In2Ga3AlAs6 in Cm (+1% uniaxial strain along [100]) was studied in DFT-PBEsol, where its longest distance from As to its first shell of neighbours equals 2.636 Å and its mean transverse strain equals -0.220 %. Within DFT-PBEsol, Ga₂AlAs₃ in Imm2, orthorhombic ([010] axis strained uniaxially by +3%) is found to have a longest distance from As to its first shell of neighbours of 2.491 Å and a mean transverse strain of -0.751 %.